Simulation summary

| formula | space group | functional | states at Fermi level with spin-orbit coupling [per eV per atom] |
|---|---|---|---|
| LaPu4S5 | C2/m | DFT-r2SCAN | 0.84 |